First-principles data

Q: What does r2SCAN give for La₂Ce₂H₉ (I4/mmm, tetragonal)?
A: The V/N is 13.4 Å³ per atom.

Q: What does r2SCAN give for YbAg2 (Imma)?
A: The zz component of the Ag electric-field-gradient tensor in its principal axis system is 5.88 ×10²¹ V/m² and the asymmetry parameter of the electric field gradient at Ag is 0.34.

Q: What does HSE06 give for GaSnSe (R-3m)?
A: The bandgap calculated with spin–orbit coupling (SOC) is 0.00 eV.

Q: What does r2SCAN give for Li₃Sr₂US₆ (C2/m, monoclinic)?
A: The magnitude of the U spin magnetic moment with spin-orbit coupling is 1.10 Bohr magnetons.